Within DD-RSH-CAM, H at the As position (H_As) in cubic Al4Sb3As (No. 215) (alloy with an ordered atomic arrangement) is found to have a distance from the H atom to its nearest neighbour, Al (charge -2) of 1.64 Å and a displacement of the H atom from the lattice site (charge -2) of 1.22 Å.